DFT results

According to r2SCAN with semicore states, an O atom (bonded to 4 Ga at 1.87 to 2.25 Å) in a-Ga2O3 (no defects, quench #5) (remark: such values missed their lab check; a learned potential made the glass) has a ¹⁷O quadrupolar coupling constant C_Q of 4.26 MHz.